Simulation summary

According to RPBE on r2SCAN geometries, one impact of a neutral 25 eV Kr atom on GaN(0001), with three Cl for every four top Ga atoms (incident along the normal, on a line that passes 1.42 Å from Cl 1.8 Å above the top and 0.16 Å from Ga 0.1 Å below the top, slab at 0 K) (remark: not checked against measurements; one trajectory, not a mean; too near zero to tell its sign) has a post-impact energy of the relaxed slab and all species leaving it, kinetic energy excluded, with respect to the original slab and the isolated projectile of 0.03 eV.
According to rev-vdW-DF2 with HSE06 band edges, ruthenium at an interstitial site (Ru(i)) in 2H-MoTe2 (space group P63/mmc) (atoms exchanged with reservoirs of the pure elements) (remark: a lower state may be missing; not checked against measurements) has a formation energy for E_F in the middle of the band gap of 2.26 eV and a defect charge state q (E_F at midgap) of 1 e.
According to PBEsol on rescaled r2SCAN geometries, an excess boron atom in a-Ti42Si8N50 (in one cell, at the most stable site, with nearby atoms Si 1.91, Si 1.98, Ti 2.16, Ti 2.28, Ti 2.34, Ti 2.35 Å away, without zero-point energy) (remark: not checked against measurements; a learned potential made the glass) has a solution energy per solute atom at the energetically preferred site, with respect to α-rhombohedral boron of -1.13 eV.
At the HSE06 level, Hf_Si near the HfO2/Si(001) interface (2.7 Å into the Si from interface 2, the lower (001) face of Si against HfO2, at a site bonded to 4 Si) (remark: one site in one model; one charge is only metastable; not converged with the cell's size) shows a vertical CTL (+1 → 0) referenced to the Si VBM of 0.24 eV, an E_rel (q: +1 → 0, after the vertical transition) of 0.31 eV and a ΔQ = (Σ m_i ΔR_i²)^½ between charge states +1 and 0 of 4.9 amu^½ Å.
At the optB88-vdW//rev-vdW-DF2 level, the reaction H2O* + O* → 2 OH* on Ir(211) precovered with 9.1 O per nm² (1.09 nm² cell) (remark: the same calculation in rev-vdW-DF2 missed its lab check on clean surfaces' barriers; the layer has a lower arrangement that the search missed; the layer rearranges into a higher form than its reference, and a lower one may exist; the search may have missed a lower arrangement of the layer) shows a TS energy shift, covered minus clean surface, gas-referenced of 1.14 eV.
According to PW6B95-D3(BJ)//ωB97X-D3(BJ), an intermediate of the gas-phase ligand exchange Ru(dmpd)2 + AlCl3 → Ru(dmpd)Cl + Al(dmpd)Cl2 (singlet, with both the old and the new bonds; dmpd: 2,4-dimethylpentadienyl) (remark: not checked against measurements) has a H(298 K) − ΣH(free reactants, 298 K) of -68.4 kJ mol⁻¹.
At the r2SCAN with semicore states level, a Ga atom (bonded to 4 O at 1.82 to 1.89 Å) (the lower in coupling of 2 such) in gallium zinc oxide (amorphous, 5 Ga per 1 Zn) (quenched structure 7, no defects) (remark: such values missed their lab check; a learned potential made the glass) shows a nuclear quadrupole coupling constant C_Q of ⁷¹Ga of 8.5 MHz.
At the HSE06-D3(BJ)//r2SCAN+rVV10 level, the etch step (*O)SiF3 + HCl(g) → *OH + SiClF3(g) (HCl breaking the last Si-O back bond; once the site has reacted with 2 HF; the site also has a dative bond to *NH2) on amorphous Si2N2O surface bearing 1.7 NH2 groups, 3.4 OH groups and 3.4 NH groups per square nanometer (Si site (starting bonds F 1.64, F 1.64, F 1.67, N 1.75, O 1.77 Å) whose 1.77 Å bond is broken, cell area 1.18 nm²) (remark: its edge-sharing tetrahedra may be unusually reactive; one patch of a glass that a learned potential made; one site of one small amorphous model; the reference surface relaxed to a lower form; the surface is metastable, as it has a lower form) shows a calculated electronic band gap of the thin slab model at the end of the step, including surface states, with any evolved gas removed of 4.93 eV, a vacuum-referenced energy of the slab's highest occupied state after reaction and desorption of any volatile product of -5.92 eV and a vacuum-referenced energy of the slab's lowest unoccupied state after reaction and desorption of any volatile product of -0.99 eV.
According to HSE06 on r2SCAN+rVV10 geometries, layered hexagonal (held flat) ZnO with Li on 25% of the cation sites and In on 25% of the cation sites (stress-free, one quasi-random Zn24Li12In12O48 cell) (remark: not checked against measurements) has a valence band edge relative to the wurtzite VBM, with levels aligned at the anions of 0.32 eV and a ΔCBM vs. wurtzite, anion alignment of 0.09 eV.
At the r2SCAN+rVV10//rev-vdW-DF2 level, HF/Rh(100) (remark: the same calculation in rev-vdW-DF2 missed its lab check) shows an adsorption energy (negative values indicate binding) of -0.30 eV.
At the r2SCAN on HSE06 geometries level, yttrium incorporated on the zirconium sublattice adjacent to tantalum incorporated on the hafnium sublattice (Y(Zr)–Ta(Hf)) in HfZrO4 (space group Pc) (polar orthorhombic phase, Hf and Zr in alternate (001) planes, charge +1, spin 1/2, about C1 symmetry, nucleus: Zr with 7 O at 1.98 to 2.32 Å, 3.1 Å from the atom with the most spin) (remark: a lower, rearranged state exists; the isotropic part lacks core polarization; in a test radical the isotropic part was over 25% off the all-electron value) shows an anisotropic component (A∥ − A_iso)/2 of the ⁹¹Zr hyperfine tensor of -0.42 MHz.
According to r2SCAN-D4//rev-vdW-DF2, the sublimation 1/4 Zn4(C5H9O)4(Et)4(s) → ZnC7H14O(g) (C5H9O has SMILES [O-]CC1CCC1) (molecular crystal, space group I41/a, 2 formula units per primitive cell) (remark: the same calculation in rev-vdW-DF2 missed its lab check on differences between like compounds) has a ΔE_sub (static, no vibrations) of 169.6 kJ mol⁻¹ and an enthalpy of sublimation at 298 K of 165.0 kJ mol⁻¹.
At the LAK on r2SCAN geometries level, an In atom (bonded to 5 O; to 6 O without the defect; 2.66 Å from the defect) at interstitial H (charge -1; as a hydroxyl; nearest metals Zn at 2.5 Å, In at 2.5 Å, Zn at 2.6 Å, In at 2.7 Å and Zn at 2.7 Å) in indium zinc oxide (amorphous, 1 In per 3 Zn) (remark: such values missed their lab check, which had only other elements; a learned potential made the glass; it may ionize in a larger cell; metals trap two of the electrons, and in HSE06 such forms are almost never as stable as charge +1) shows a ¹¹⁵In C_Q of -271 MHz.
At the HSE06+D3(BJ)//r2SCAN+rVV10 level, Sb2 adsorbed on single-layer 1T-PtSe2 (lowest total energy among the structures sampled, no cluster-surface reaction) (remark: the same calculation in r2SCAN+rVV10 missed its lab check; the intact adatom is only metastable) shows an average adatom–adatom binding energy per atom of the cluster, isolated-adatom reference (positive = attractive) of 1.09 eV and a reaction energy for cluster(N) → cluster(N−1) + isolated adatom, all adsorbed of 2.18 eV.
According to B2GP-PLYP-D3(BJ)//ωB97X-D3(BJ), the gas-phase dissociative electron attachment e⁻ + AsMe2(OtBu) → AsMe(OtBu)⁻ + CH3 (remark: not checked against measurements) has a thermochemical onset at 0 K of 1.93 eV.
According to r2SCAN molecular dynamics, one impact of a neutral 25 eV C atom on p(2×2)-reconstructed clean Si(100) with buckled dimers (normally incident on a substrate at 0 K, aimed 0.1 Å off the outermost silicon atom, along a line 0.10 Å from top-layer silicon and 1.82 Å from silicon 1.4 Å beneath the top, depths from the outermost substrate atom, negative on the vacuum side) (remark: one trajectory, not a mean) has a change in potential energy ΔU at t = 0.4 fs of -0.30 eV, a change in potential energy ΔU at t = 3.6 fs of -0.81 eV, a change in potential energy ΔU at t = 6.6 fs of -2.00 eV, a change in potential energy ΔU at t = 9.6 fs of -2.03 eV, a change in potential energy ΔU at t = 13.2 fs of 17.11 eV and a change in potential energy ΔU at t = 15.1 fs of 6.15 eV.
According to HSE06, zinc incorporated on the magnesium sublattice (Zn(Mg)) in B1 MgO (charge +1, spin 1/2, about D2h symmetry, nucleus: Zn with 6 O at 2.02 to 2.13 Å, part of the defect, 2.02 Å from the atom with the most spin) has a spin density integrated over the atom's Voronoi cell of 0.111 electrons, a spin-up minus spin-down s occupation in the atom's PAW sphere of -0.019 electrons, a p contribution to the site's PAW-sphere spin magnetisation of -0.021 electrons and a d-projected spin magnetization within the atom's PAW sphere of 0.154 electrons.
According to ωB97X-D3(BJ), the reactant complex (RC) for Al(N(CH3)2)3 + Cl → Al(CH3NCH2)(N(CH3)2)2 + HCl, a gas-phase abstraction (total electron spin 1/2) has an entropy with respect to the infinitely separated reactants (298 K, 1 bar) of -113.4 J/(mol K), an additional inter-reactant Al–Cl bond distance of 2.14 Å, an Al–Cl Mayer BO (additional inter-reactant bond) of 1.09, a Σq_Hirshfeld (atoms of reactant 1) of 0.27 e and a fragment spin population of reactant 1 of 1.00.
At the HSE06 level, yttrium incorporated on the aluminum sublattice adjacent to magnesium incorporated on the aluminum sublattice (Y(Al)–Mg(Al)) in α-Al2O3 (space group R-3c) (q = +1, S = 1, approximate C1 symmetry) shows a total net spin on aluminum atoms of -0.04 electrons, a total net spin on magnesium atoms of 0.00 electrons, a total net spin on oxygen atoms of 2.02 electrons and a total net spin on yttrium atoms of 0.01 electrons.
At the PBEsol on rescaled r2SCAN geometries level, a self-supporting film (orientation (100), thickness 1.22 nm) of PtAl (space group P213) (10-atomic-layer slab, both sides Al/Pt-terminated and cleaved 0.92 Å above the next Al/Pt plane, top side covered by an ordered H overlayer (4.2 atoms nm⁻²), at 300 K, current parallel to the more conductive in-plane <100> axis) (remark: not checked against measurements) shows a conductance per unit width in the ballistic limit (Fermi energy shifted by -0.2 eV) of 5.18 G₀/nm, a conductance per unit width in the ballistic limit (Fermi energy shifted by -0.1 eV) of 4.90 G₀/nm, a conductance per unit width in the ballistic limit (Fermi energy shifted by +0.1 eV) of 4.97 G₀/nm and a conductance per unit width in the ballistic limit (Fermi energy shifted by +0.2 eV) of 4.65 G₀/nm.
At the optB88-vdW on rev-vdW-DF2 geometries level, an ordered monolayer of the carboxylic acid C19H38O2 (R-COOH → RCOO* + H*, R = octadecyl, H* on a surface anion) on adsorbate-free RuO2(110) (molecules packed at 5.1 per nm², 2 to a cell) (remark: not checked against measurements; r2SCAN+rVV10's magnetism here may be an artefact; noisy by about 0.05 eV) shows a substrate work function before coating of 5.75 eV.
At the HSE06 on r2SCAN geometries level, an In atom (bonded to 6 O; 3.72 Å from the defect) at interstitial H (charge -1; as H on metal; nearest metals Zn at 1.6 Å, Zn at 2.4 Å, In at 2.7 Å, In at 3.3 Å and In at 3.4 Å) in indium zinc oxide (amorphous, 2 In per 1 Zn) (remark: such values missed their lab check, which had only other elements; a learned potential made the glass; usually not the lowest form at this charge) shows a ¹¹⁵In C_Q of -172 MHz.
According to r2SCAN, a Ga atom (bonded to 5 O; 3.39 Å from the defect) at interstitial H (charge -1; as a hydroxyl; nearest metals Ga at 2.3 Å, Ga at 2.6 Å, In at 2.7 Å, Ga at 2.8 Å and Ga at 3.1 Å) in indium gallium oxide (amorphous, 1 In per 5 Ga) (remark: such values missed their lab check; a learned potential made the glass; metals trap two of the electrons, and in HSE06 such forms are almost never as stable as charge +1) has a nuclear quadrupole coupling constant C_Q of ⁷¹Ga of 12.4 MHz and a quadrupolar asymmetry parameter η_Q of 0.58.
According to optB86b-vdW on r2SCAN geometries, vacancy-assisted osmium migration in ZrC (space group Fm-3m) (Zr-site substitutional–vacancy pair, vacancy also on the Zr site) (remark: the same calculation in r2SCAN missed its lab check; a lower path may be missing) has an activation energy for diffusion with a frozen-in vacancy concentration of 3.36 eV.